Computed values

When HfTiSnS6 (space group #8) is calculated with HSE06+D3(BJ) (remark: doubtful: it includes the strain energy of another functional's geometry), the formation energy is -1.28 eV per atom. We ran SevenNet-0 (machine-learned potential) on Sr3SiO (space group Pnma) and found that its formation energy is -1.35 eV per atom. When Hf5TiTe6 (space group #189) is calculated with r2SCAN+rVV10+SOC, the formation energy is -0.78 eV per atom. When Sc3Cu2Ga9 (space group #71) is calculated with PET-OMAD-S (machine-learned potential), the formation energy is -0.45 eV per atom. We ran HSE06 on TaZn8 (space group #139) (remark: doubtful: it includes the strain energy of another functional's geometry) and found that its formation energy is 0.06 eV per atom. We ran r2SCAN on Hf4Ti3C3N4 (space group #160) and found that its formation energy is -1.56 eV per atom. When Zn3Tl2Se6 (space group R3) is calculated with AM05 (remark: doubtful: it includes the strain energy of another functional's geometry), the formation energy is -0.41 eV per atom. We ran r2SCAN+D3(BJ) on SrCaPd2CuGe3 (space group #1) (remark: doubtful: it includes the strain energy of another functional's geometry) and found that its formation energy is -0.64 eV per atom. We ran r2SCAN on MgZn2V2O8 (space group C2/m) and found that its formation energy is -2.36 eV per atom. We ran PBEsol on SrCu2Si2 (space group #139) and found that its formation energy is -0.41 eV per atom. When Ta2Pd4Hg3 (space group #12) is calculated with PBEsol, the formation energy is -0.10 eV per atom. When PdCu4Zn5 (space group P4/mmm) is calculated with PBEsol, the formation energy is -0.19 eV per atom. We ran PET-OMAD-S (machine-learned potential) on Cs2BaCdHgS4 (space group #8) and found that its formation energy is -1.11 eV per atom. When Y6GaTe5 (space group C2/m) is calculated with r2SCAN+D3(BJ)-ATM, the formation energy is -1.52 eV per atom. When TiIrPt (space group P63/mmc) is calculated with r2SCAN+D3(BJ)-ATM+SOC (remark: doubtful: it includes the strain energy of another functional's geometry), the formation energy is -0.82 eV per atom. We ran HSE06 on LiTiSi2O6 (space group C2/c) and found that its formation energy is -2.90 eV per atom. We ran PBEsol on Ca3Au6Si5Ge (space group #42) and found that its formation energy is -0.53 eV per atom. We ran r2SCAN+SOC on CaPdCuGa2 (space group #119) and found that its formation energy is -0.53 eV per atom. When Sn2Si5C6Ge (space group Cm) is calculated with HSE06, the formation energy is 0.26 eV per atom. We ran HSE06 on Co3Pt (space group #139) (remark: doubtful: it includes the strain energy of another functional's geometry) and found that its formation energy is -0.25 eV per atom. We ran AM05 on ZrTiTaGe2 (space group #65) (remark: doubtful: it includes the strain energy of another functional's geometry) and found that its formation energy is -0.71 eV per atom. We ran r2SCAN+D3(BJ) on a 2D sheet of PdGeSe4 (space group #10) (1 layer) and found that its formation energy is -0.19 eV per atom. We ran PET-OMat-S (machine-learned potential) on Ag2In2SSe3 (space group #5) and found that its formation energy is -0.43 eV per atom. When PdCo2RhO6 (space group #146) is calculated with PBEsol (remark: doubtful: two programs disagree under PBEsol), the formation energy is -0.85 eV per atom. When AsP3Te6 (space group Cm) is calculated with PBEsol+D3(BJ) (remark: doubtful: it includes the strain energy of another functional's geometry), the formation energy is 0.18 eV per atom. When RbTlZn2Sb2 (space group #164) is calculated with r2SCAN, the formation energy is -0.29 eV per atom. When BaPt2Cu2Au (space group #66) is calculated with r2SCAN+SOC, the formation energy is -0.36 eV per atom. We ran rMS-RPBEl on RuNi2Al3 (space group #123) (remark: doubtful: it includes the strain energy of another functional's geometry) and found that its formation energy is -0.71 eV per atom. When Cd3Hg2Se2Te3 (space group Cm) is calculated with r2SCAN, the formation energy is -0.44 eV per atom. We ran PET-OMAD-S (machine-learned potential) on TiV3N2 (space group Imma) and found that its formation energy is -1.18 eV per atom. We ran r2SCAN on Sn3PtS7Te (space group #160) and found that its formation energy is -0.42 eV per atom. When SrPtGe (space group #198) is calculated with PBEsol, the formation energy is -0.89 eV per atom.